When Ta4CoCu3Al4 [Amm2, orthorhombic] (at 5 GPa) is calculated with PBEsol, the density of states within about 0.4 eV of the Fermi level is 0.722 states/eV per atom. We ran HSE06+D3 on SNF3 [Pnma, orthorhombic] (at 2 GPa) (remark: doubtful: two programs disagree under rev-vdW-DF2) and found that its lattice constant a is 6.909 Å, its lattice constant b is 5.862 Å, its lattice constant c is 6.597 Å and its change in volume is -12.62 %. When Ga5Al2Sb7 [I-4m2, tetragonal] (-1.2% [001] uniaxial strain) is calculated with HSE06, the volume is 28.9 Å³/atom. When Ti4FeAu3 [P4/mmm] (+0.75% biaxial strain in the (110) plane) is calculated with r2SCAN, the strain normal to the (110) plane is -0.946 %. When CoNi2In3 [P4/mmm, tetragonal] is calculated with PBEsol, the volume is 14.8 Å³/atom. We ran HSE06 on Cs3SbO4 [Imm2] and found that its theoretical band gap is 4.39 eV. When In5AlP4Sb2 [Cm, monoclinic] (+1% [010] uniaxial strain) is calculated with r2SCAN, the lattice constant a is 22.25 Å, the lattice constant b is 4.328 Å, the lattice constant c is 7.379 Å, the density is 4.805 g/cm³, the mean distance to the nearest neighbour is 2.548 Å and the shortest distance from Sb to its first shell of neighbours is 2.634 Å. We ran PBEsol+DMFT on Nb4W5 [I4/mmm, tetragonal] and found that its largest lasting moment of a d shell in the paramagnet is 0.000 μB, its largest instantaneous moment of a d shell is 1.713 μB and its mass enhancement of the quasiparticles is 1.042. We ran rev-vdW-DF2 on In3Se2S [P3m1] and found that its lowest optical phonon at the zone centre (negative if imaginary) is 11.77 cm⁻¹. We ran r2SCAN on MgCd2ZnSe4 [P1, triclinic] and found that its mean electron effective mass is 0.14 m_e. When Co3Sn2AgIn2 [R3m, rhombohedral] (in the unit cell of Co3Ni2AgIn2) is calculated with PBEsol, the net magnetic moment is 0.08 μB/atom. When Mo10B4AsP [I422, tetragonal] (+2% uniaxial deformation along [100], cell otherwise fixed) is calculated with PET-OMAD-S (machine-learned potential), the energy relative to the unstrained cell is 5.762 meV/atom and the uniaxial stress, positive in tension is 7.319 GPa. We ran HSE06+D3(BJ) on C8H9N3O2Se2 [P-1, triclinic] (remark: doubtful) and found that its mean electron effective mass is 6.36 m_e. We ran rVV10 on C2H8BrN [C2/m, monoclinic] and found that its mean electron effective mass is 0.93 m_e. When Rb4OsO4 [C2/m] is calculated with mBEEF, the net magnetic moment is 0.22 μB/atom. We ran PBEsol+D3(BJ) on dibarium silicate [P2_1/m, monoclinic] ((100) biaxial strain, ε = -2.4%) and found that its theoretical band gap is 4.53 eV.